Simulation summary

[PBEsol on r²SCAN+rVV10 geometries] free-standing (011) slab of monoclinic (P21/c) Hf0.5Zr0.5O2 with 8 cation layers, Hf and Zr in alternate planes, with 3 HCl taken up on each face per 38 Å² cell (remark: not checked against measurements; some molecules are loosely bound and turn easily; sensitive to the arrangement of H): magnitude of the difference between its faces' vacuum levels = 0.77 eV